r2SCAN run on O_i in a-InGaZnO4 (quench rate 270 K/ps), at a site where it rests at charge 0 as a peroxide ion, with O bonded to Ga at 2.10 Å, In at 2.19 Å, Ga at 2.28 Å, and O bonded to In at 2.22 Å, In at 2.24 Å, Fermi level at the conduction band minimum, against ½O2 (remark: a learned potential made the glass; not checked against measurements, and a related check on crystals missed; one site in one model) finished: formation energy (charge 0) = 0.82 eV
HSE06 on r2SCAN geometries run on amorphous 4:2:3 indium-gallium-zinc oxide, O atom (bonded to 1 Ga and 3 Zn at 1.89 to 2.09 Å), defect-free, quenched sample 3 (remark: such values missed their lab check; a learned potential made the glass) finished: quadrupole coupling C_Q of ¹⁷O = -3.40 MHz
r2SCAN run on Ce-doped polar orthorhombic (Pca2_1) HfO2 with Ce on 12.5% of cation sites, the dopants filling adjacent cation planes normal to the polar phase's c axis in turn, stress-free, Hf28Ce4O64 cell (remark: not checked against measurements) finished: mean optical permittivity = 5.00
ωB97M-V/SMD//B3LYP-D4 with no outer waters run on aqueous conversion of [Ce(SO4)2(H2O)5] (distorted capped square antiprismatic, singlet, ligand bound by 4 sulfuryl O) to [Ce(SO4)2(H2O)4] (dodecahedral, singlet, ligand bound by 4 sulfuryl O), balanced by liquid water; ligand, in any protonation state: sulfate (remark: not checked against measurements) finished: standard Gibbs energy change at 25 °C = 8.3 kJ/mol